Computed values

According to DFT-LDA, CuInNi4 (F-43m, cubic) (remark: not the ground state; doubtful) has a density of states within about 0.4 eV of the Fermi energy of 1.007 states/eV per atom.

According to r²SCAN-L, In substituting for Mo in beta-MoB2 (R-3m) (25% In) has a density of states within about 0.4 eV of the Fermi energy of 0.281 states/eV per atom.

At the r²SCAN+SOC level, SrLa2InN (P2/m) shows a density of states within about 0.4 eV of the Fermi energy of 0.494 states/eV per atom.

At the HSE level, a substitutional Bi impurity at the Ta site (BiTa) in Cu3Au-type Ir3Ta (1 in 8) shows a density of states within about 0.4 eV of the Fermi energy of 0.239 states/eV per atom.